Simulation summary

When Cu2CdO4 in I4_1/amd, #141 is calculated with DFT-LDA, the average electron effective mass is 2.38 m₀.

When Pb2InSbO6 in P4/mmm, #123 is calculated with GGA-PBEsol, the average electron effective mass is 0.31 m₀.

We ran mBJ on YCu2GaO4 in P-3m1 and found that its average electron effective mass is 0.57 m₀.

We ran rSCAN on MgO (magnesium oxide) in Fm-3m, #225 (+3% uniaxial strain along [111]) and found that its average electron effective mass is 0.34 m₀.

When Zn2InAl3O8 in R-3m (+1.2% shear strain between [1-100] and [0001]) is calculated with GGA-PBEsol, the average electron effective mass is 0.30 m₀.

We ran PBE+D3(BJ)-ATM on ScOBiS2 in P4/nmm, #129 (remark: doubtful: the k-points may have missed a band edge, or a crossing of bands) and found that its average electron effective mass is 0.22 m₀.

We ran GGA-PBEsol on In3GaP4 in Cm, #8 and found that its average electron effective mass is 0.06 m₀.

When InGaO3 in P6_3/mmc, #194 is calculated with DFT-LDA, the average electron effective mass is 0.21 m₀.